DFT results

YAg5S4 (yttrium silver sulfide) (Immm)
functional: r2SCAN meta-GGA
remark: elastically unstable
C11: 94.1 GPa
C12: 47.2 GPa
C13: 43.7 GPa
C22: 93.5 GPa
C23: 55.9 GPa
C33: 147 GPa

KFeH4P4O14 (P-1)
functional: r2SCAN+U+rVV10
C44: 35.4 GPa
C55: 42.6 GPa
C66: 23.7 GPa
C14: 5.8 GPa
C15: -14.9 GPa
C16: -8.3 GPa

CaGeSe2 (Pm)
functional: r2SCAN+rVV10
C44: 12.4 GPa
C55: 11.3 GPa
C66: 41.5 GPa
C15: 1.5 GPa
C25: 1.4 GPa
C35: 1.4 GPa

Lu2Pd2Pb intermetallic (P4/mbm)
functional: r2SCAN meta-GGA
C11: 139 GPa
C12: 72.4 GPa
C13: 82.0 GPa
C33: 118 GPa
C44: 37.2 GPa
C66: 30.9 GPa

CaCo(PO4)2 (C2/m)
functional: r2SCAN+U
C11: 85.3 GPa
C12: 34.4 GPa
C13: 31.9 GPa
C22: 193 GPa
C23: 58.6 GPa
C33: 114 GPa

Nb4VNi4P4 (niobium vanadium nickel phosphide) (I4/m)
functional: r2SCAN meta-GGA
C11: 362 GPa
C12: 152 GPa
C13: 163 GPa
C33: 388 GPa
C44: 137 GPa
C66: 117 GPa

TiPd5In2 intermetallic (I4/mmm)
functional: r2SCAN meta-GGA
C11: 212 GPa
C12: 123 GPa
C13: 138 GPa
C33: 202 GPa
C44: 83.6 GPa
C66: 75.1 GPa

Ni5P4 (nickel phosphide) (P63mc)
functional: r2SCAN meta-GGA
C11: 323 GPa
C12: 121 GPa
C13: 129 GPa
C33: 275 GPa
C44: 77.1 GPa

elpasolite Cs2KScCl6 (Fm-3m)
functional: r2SCAN+rVV10
C11: 53.9 GPa
C12: 7.4 GPa
C44: 6.3 GPa

Sr8CuIn2 intermetallic (C2/m)
functional: r2SCAN meta-GGA
C46: 3.3 GPa

Fe2Pd7 (Fmmm)
functional: r2SCAN meta-GGA
C44: 91.4 GPa
C55: 73.3 GPa
C66: 97.4 GPa

SnNb2Te4 (tin niobium telluride) (P21/c)
functional: r2SCAN+rVV10
C44: 12.0 GPa
C55: 6.4 GPa
C66: 55.1 GPa
C15: -1.8 GPa
C25: 2.5 GPa
C35: 0.0 GPa

Y5AuTe4 (I4/m)
functional: r2SCAN+rVV10
C16: 16.0 GPa

KLaFe(CN)6 (P-31c)
functional: r2SCAN meta-GGA
C11: 43.9 GPa
C12: 26.6 GPa
C13: 25.3 GPa
C33: 35.4 GPa
C44: 21.0 GPa
C15: 1.6 GPa

CsVOF3 (Pbam)
functional: r2SCAN+U
C44: 16.4 GPa
C55: 16.0 GPa
C66: 13.2 GPa

VMo6 intermetallic (R-3m)
functional: r2SCAN meta-GGA
C11: 411 GPa
C12: 178 GPa
C13: 198 GPa
C33: 391 GPa
C44: 139 GPa
C14: -30.6 GPa

Nb5Cr intermetallic (Cmmm)
functional: r2SCAN meta-GGA
C44: 36.0 GPa
C55: 45.9 GPa
C66: 67.0 GPa

Y3Mg4Ag4 intermetallic (Immm)
functional: r2SCAN meta-GGA
C44: 7.0 GPa
C55: 18.1 GPa
C66: 40.5 GPa

Ti4Ta4Mo3 (C2/m)
functional: r2SCAN meta-GGA
C46: -6.4 GPa

ZrCrSi (zirconium chromium silicide) (Pnma)
functional: r2SCAN meta-GGA
C44: 110 GPa
C55: 91.9 GPa
C66: 125 GPa

La4Au2N (lanthanum gold nitride) (I4/mmm)
functional: r2SCAN meta-GGA
C11: 105 GPa
C12: 39.0 GPa
C13: 59.7 GPa
C33: 120 GPa
C44: 15.6 GPa
C66: 27.1 GPa

BaSr2Ir intermetallic (Cmcm)
functional: r2SCAN+rVV10
C44: 8.0 GPa
C55: 14.6 GPa
C66: 10.8 GPa

PdRhF6 (palladium rhodium fluoride) (P21/c)
functional: r2SCAN meta-GGA
C46: -2.9 GPa

C11H10ClNO2S (P-1)
functional: r2SCAN+rVV10
C24: 0.2 GPa
C25: -0.9 GPa
C26: 2.9 GPa
C34: 5.4 GPa
C35: 0.6 GPa
C36: -1.7 GPa

DyPdZn intermetallic (P-62m)
functional: r2SCAN meta-GGA
C11: 134 GPa
C12: 78.9 GPa
C13: 85.7 GPa
C33: 117 GPa
C44: 31.2 GPa

Ag2Ga2SeS3 (C2)
functional: r2SCAN meta-GGA
C11: 88.9 GPa
C12: 55.3 GPa
C13: 49.3 GPa
C22: 81.5 GPa
C23: 56.5 GPa
C33: 92.9 GPa

Hf2NbB2 (hafnium niobium boride) (P4/mbm)
functional: r2SCAN meta-GGA
C11: 353 GPa
C12: 111 GPa
C13: 114 GPa
C33: 324 GPa
C44: 138 GPa
C66: 109 GPa

AgCuIn2Se4 (I-4)
functional: r2SCAN+rVV10
C16: 0.5 GPa

Zr4FeAg intermetallic (P4/mcc)
functional: r2SCAN meta-GGA
C11: 131 GPa
C12: 114 GPa
C13: 68.2 GPa
C33: 142 GPa
C44: 26.8 GPa
C66: 22.1 GPa

SrBON (P21/c)
functional: r2SCAN meta-GGA
C46: 5.3 GPa

ordered AgInTe0.5S1.5 (C2)
functional: r2SCAN+rVV10
C44: 17.6 GPa
C55: 12.4 GPa
C66: 20.7 GPa
C15: -6.9 GPa
C25: 0.1 GPa
C35: 4.8 GPa

Ti5PdPt4 intermetallic (P4/mmm)
functional: r2SCAN meta-GGA
C11: 372 GPa
C12: 71.9 GPa
C13: 145 GPa
C33: 336 GPa
C44: 105 GPa
C66: 45.4 GPa